orthorhombic CuNiAuO₄ in Imma by r2SCAN+U => E_f -0.52 eV/atom
monoclinic CaBiGaO₅ in C2/c by r²SCAN => number of electrons in occupied 4p states per Ga atom 0.8, centre of gravity of the occupied Ga 4p states with respect to the top of the valence band -2.77 eV, number of electrons in occupied 2p states per O atom 5.0, centre of gravity of the occupied O 2p states with respect to the top of the valence band -1.69 eV
monoclinic La₂CuMnO₆ in C2/m by r2SCAN+U => total magnetic moment per atom 0.00 μB/atom
AlWO4 in Cmmm by r2SCAN+U shifted to the HSE06 gap => refractive index n (λ → ∞) 2.29, ε∞ 5.25, RI at 589 nm 2.41, static electronic birefringence 0.261, 589 nm birefringence 0.428, energy at which direct absorption first reaches 1 per micrometre 2.00 eV
orthorhombic VCoRuPt in Pmmm by r²SCAN => B0 218 GPa
La2CoFeO6 in R-3 by HSE06 => calculated smallest direct gap 3.50 eV
cubic Ca₂AgSb in Fm3̄m by r2SCAN+rVV10 => avg. Bader charge (Ca) 1.36 e, avg. Bader charge (Ag) -1.01 e, avg. Bader charge (Sb) -1.71 e
orthorhombic Mg₅Sn₂ in Cmcm by r²SCAN => interband imaginary permittivity ε″ at 3 eV 13, interband imaginary permittivity ε″ at 5 eV 2.8
orthorhombic BaCu(PO₄)Cl in P2₁2₁2₁ by r²SCAN => energy separation to the next valence band of the same spin 0.01 eV
monoclinic Mg₃Pd₂Zn₄ in C2/m by r²SCAN => real dielectric function ε1(633 nm) -15, ε″(633 nm) 17
tetragonal ErRh₂Si₂ in I4/mmm by r²SCAN => unscreened plasma frequency 4.42 eV, RMS Fermi velocity 5.33 ×10⁵ m/s, resistivity–mean free path product (ρλ) 15.2 ×10⁻¹⁶ Ω m², min. plasma freq. 3.84 eV, ħω_p (max) 5.39 eV, resistivity scaling figure of merit ρλ for the best axis 10.8 ×10⁻¹⁶ Ω m²
RbNiUS3 in Cmcm by HSE06 => calculated smallest direct gap 1.82 eV
cubic LaNi₄In in F4̄3m by r²SCAN => avg. Bader charge (La) 1.25 e, avg. Bader charge (Ni) -0.38 e, avg. Bader charge (In) 0.28 e
rhombohedral Ba₂GaNbO₆ in R3̄m by r²SCAN => number of electrons in occupied 4d states per Nb atom 2.6, centre of gravity of the occupied Nb 4d states with respect to the top of the valence band -3.48 eV, number of electrons in occupied 2p states per O atom 5.1, centre of gravity of the occupied O 2p states with respect to the top of the valence band -1.89 eV
Zr3Cu6Ga5 in Immm by r²SCAN => shortest Cu–Ga distance 2.38 angstrom, shortest Zr–Cu distance 2.86 angstrom
triclinic RbCuAuBr₆ in P1 by r2SCAN+rVV10 => hole mass mh at 6 degrees from [101̄] 2.9 m0, hole effective mass mh* at 8° from the b* axis 7.9 m0, hole mass mh at 25 degrees from [101] 9.9 m0
cubic K₄NaPu₃O₁₂ in Im3̄m by r²SCAN => energy above hull (E_hull) 0.0 meV atom⁻¹, cohesive energy 4.91 eV/atom, mass density 5.91 g/cm³, E_form (SOC) -2.575 eV/atom
orthorhombic Mg₁₄TiCu in Amm2 by r²SCAN => electric field gradient Vzz at Ti -1.09 ×10²¹ V/m², (Vxx − Vyy)/Vzz at the Ti site 0.12, magnitude of the Ti quadrupole coupling constant 6.51 MHz, highest Ti NQR frequency 1.39 MHz, electric field gradient Vzz at Cu -2.71 ×10²¹ V/m², (Vxx − Vyy)/Vzz at the Cu site 0.28
Rb2NaBi in P63/mmc by HSE06 => calculated smallest direct gap 0.37 eV, calculated band gap in the presence of spin-orbit coupling 0.00 eV
orthorhombic Ti₃S₄ in Cmmm by r²SCAN => N(EF) 0.58 per eV per atom
cubic TlUS₃ in Pm3̄m by r2SCAN+rVV10 => electron density-of-states effective mass 7.9 m0, conduction band effective density of states Nc at room temperature 5.6e+20 per cm³, energy separation to the next conduction band of the same spin 0.00 eV, effective mass of holes 0.62 m0, hole DOS effective mass 4.3 m0, effective density of states at the valence band edge at room temperature 2.3e+20 per cm³
orthorhombic FeWO₄ in Pbcn by r2SCAN+U => energy separation to the next valence band of the same spin 0.00 eV
orthorhombic TaFeGa in Imma by r²SCAN => resistivity × MFP, worst axis 18.6 ×10⁻¹⁶ Ω m², transport spin polarization 9 %
orthorhombic TmAgHfS₄ in Imma by r2SCAN shifted to the HSE06 gap => refractive index n (λ → ∞) 2.60, ε∞ 6.75, RI at 589 nm 2.87, static electronic birefringence 0.043, 589 nm birefringence 0.007, energy at which direct absorption first reaches 1 per micrometre 1.91 eV
monoclinic HfZrNiSi₂ in C2/m by HSE06 => calculated band gap Eg 0.00 eV
triclinic Li₆Pd₂O₇ in P1̄ by r²SCAN => shortest Li–O distance 1.91 angstrom, shortest Pd–O distance 1.98 angstrom
monoclinic La₄CrOS₆ in Cm by r²SCAN => number of electrons in occupied 2p states per O atom 4.7, centre of gravity of the occupied O 2p states with respect to the top of the valence band -4.63 eV, number of electrons in occupied 3p states per S atom 4.7, centre of gravity of the occupied S 3p states with respect to the top of the valence band -3.25 eV
trigonal BiAlOsO₆ in P312 by r²SCAN => resistivity × MFP, worst axis 89.0 ×10⁻¹⁶ Ω m²
tetragonal Hf₃Ni₄Bi₂Sb₂ in I4̄2m by r²SCAN => shortest Ni–Sb distance 2.57 angstrom, shortest Hf–Ni distance 2.58 angstrom, shortest Ni–Bi distance 2.70 angstrom
tetragonal RbAmTe₄ in P4/nbm by r2SCAN+rVV10 => avg. Bader charge (Rb) 0.79 e, avg. Bader charge (Am) 1.44 e, avg. Bader charge (Te) -0.56 e
Sr3CaSn4O12 in Pm by r²SCAN => shear modulus G 85.9 GPa, E-modulus 219 GPa, negative ratio of transverse to axial strain 0.28, mass density 6.17 g/cm³, modulus of hydrostatic compression 163 GPa, A^U 0.03
Y2RhAl3 in R-3m by r²SCAN => average volume of yttrium atoms by Bader partitioning 16.1 Å3, average volume of rhodium atoms by Bader partitioning 28.7 Å3, average volume of aluminum atoms by Bader partitioning 17.9 Å3